Calculated properties

r2SCAN+rVV10 gives NiCO3·5H2O (P-1) a volume of 7.3 Å³ per atom.

DFT-r2SCAN predicts that Mn2Fe6H (Fm-3m, No. 225) has a volume of 10.7 Å³ per atom.